Compound & Case & Method & Remark & Result \\
\hline
InGaZnO4 in a low-density amorphous state at 5.53 g/cm³ & In atom (bonded to 5 O; 3.90 Å from the defect) at an O vacancy (charge +2; the missing O was bonded to 2 In, 1 Ga and 1 Zn; nearest metals Ga at 2.0 Å, Zn at 2.0 Å, In at 2.2 Å, In at 2.7 Å and In at 2.8 Å) & DFT-r2SCAN & not checked against measurements; a learned potential made the glass; without the cell's charged background, about 0.2 eV higher per unit of positive charge; with the core hole its sign may differ & initial-state In 1s core-level binding energy shift relative to the In average in the defect-free film 0.08 eV; initial-state ΔBE(In 1s) vs. the same atom without the defect 0.00 eV \\
stack of amorphous Al2O3 on monolayer WSe2 & interface no. 1 & HSE06+D3(BJ) & one small model of the interface; this method missed its lab check & valence band offset (VBM of monolayer WSe2 less that of amorphous Al2O3) 2.42 eV; conduction band offset (CBM of amorphous Al2O3 less that of monolayer WSe2) 1.27 eV \\
otherwise H-covered Si(001)-2×1, with one Sn atom just under the site & reaction Ge2H6(g) → GeH3* + GeH3* (dissociative adsorption) at the two atoms of one dimer (bare Si and bare Si), 2.36 nm² cell & r²SCAN+rVV10 & - & zero-point energy correction to the adsorption energy before reaction 0.01 eV; zero-point vibrational energy (ZPVE) correction to the reaction energy of the product relative to the separated reactants 0.04 eV \\
polar orthorhombic (Pca21) ZrO2 with La on 12.5% of the cation sites and compensating vacancies on 3.12% of the O sites, with the dopants filling adjacent cation planes in turn, normal to the polar phase's b axis & uniform P → −P switching, polar ↔ spacer layer conversion, unstressed Zr28La4O62 cell & DFT-PBEsol & the same calculation in r2SCAN+rVV10 missed its lab check; real films switch at far lower fields & E_c (intrinsic, max. path slope, forward) 6.8 MV/cm; E_c (intrinsic, max. path slope, backward) 3.7 MV/cm \\